Calculations on Ca3CdSn2 in P-3m1, #164 with r2SCAN meta-GGA yield a heat of formation of -0.63 eV per atom.
Calculations on ScReC2 in R3m, #160 with r2SCAN meta-GGA yield a heat of formation of -0.39 eV per atom.
With r²SCAN+D4, we obtain for (Se5S3)(Br2)2 in Cm, #8 a heat of formation of 0.01 eV per atom.
Calculations on Rb2SrWO5 in Cmcm, #63 with DFT (PBEsol) yield a heat of formation of -2.30 eV per atom.
With DFT (PBE), we obtain for BaLa2PdO5 in P4/mbm, #127 a heat of formation of -2.63 eV per atom.
Calculations on ilmenite-type MgGeO3 in R-3 with r²SCAN0 yield a heat of formation of -2.38 eV per atom. Measurements on MgGeO3 (phase not stated) find a formation enthalpy of -1208.3 kJ/mol (298 K).
With DFT (PBE), we obtain for TiCrAl in Imma, #74 a heat of formation of -0.16 eV per atom.
Calculations on RuBe in Pm-3m, #221 with r²SCAN+rVV10 yield a heat of formation of -0.14 eV per atom.